Compound  Space group  Theory  Remark  Result  expt.
PbReO3  Fd-3m  r²SCAN  -  maximum local magnetic moment 1.03 μB; magnetic polarization J 0.00 T; absolute value of the spin polarization at EF 0.0 %; min(E_non-FM) − EFM -16 meV per magnetic atom  -
SrFeP  P63/mmc  r²SCAN  -  maximum local magnetic moment 2.69 μB; magnetic polarization J 0.00 T; absolute value of the spin polarization at EF 0.0 %; min(E_non-FM) − EFM -80 meV per magnetic atom  -
Cs2MnAuF8  No. 2  r2SCAN+U+rVV10  -  maximum local magnetic moment 3.23 μB; magnetic polarization J 0.00 T; min(E_non-FM) − EFM -2.4 meV per magnetic atom  -
Fe2VO4  R3m  r²SCAN  -  maximum local magnetic moment 3.58 μB; magnetic polarization J 0.32 T; absolute value of the spin polarization at EF 100 %; min(E_non-FM) − EFM -192 meV per magnetic atom  Fe2VO4 (spinel, Fd-3m): saturation moment per atom 0.103 μB
La2V2As2O3  I4/mmm  r²SCAN  -  maximum local magnetic moment 1.32 μB; magnetic polarization J 0.00 T; absolute value of the spin polarization at EF 0.0 %; min(E_non-FM) − EFM -17.2 meV per magnetic atom  -
Rb4Fe10O17  P-1  r²SCAN  the magnetic order is undecided  maximum local magnetic moment 3.83 μB; magnetic polarization J 0.13 T; absolute value of the spin polarization at EF 17 %; min(E_non-FM) − EFM -295 meV per magnetic atom  -
Rb2FeO3  Fmmm  r2SCAN+U  -  maximum local magnetic moment 3.00 μB; magnetic polarization J 0.00 T; min(E_non-FM) − EFM -113 meV per magnetic atom  -
Cu2Mn3O8  No. 12  GGA-PBE  -  maximum local magnetic moment 2.39 μB; magnetic polarization J 0.61 T; absolute value of the spin polarization at EF 100 %; min(E_non-FM) − EFM 12 meV per magnetic atom  -
Co3Si4O12  C2/m  r²SCAN  -  maximum local magnetic moment 2.53 μB; magnetic polarization J 0.00 T; min(E_non-FM) − EFM -3 meV per magnetic atom  -
Ce2U4Co9B4  No. 191  r²SCAN  -  maximum local magnetic moment 0.97 μB; magnetic polarization J 0.22 T; min(E_non-FM) − EFM 5.5 meV per magnetic atom  -
KRuF4  No. 14  r²SCAN  the magnetic order is undecided  maximum local magnetic moment 0.63 μB; magnetic polarization J 0.13 T; min(E_non-FM) − EFM 0.0 meV per magnetic atom  -
Ta2MnFe3  No. 194  r²SCAN  -  maximum local magnetic moment 2.60 μB; magnetic polarization J 0.30 T; absolute value of the spin polarization at EF 1 %; min(E_non-FM) − EFM -25 meV per magnetic atom  -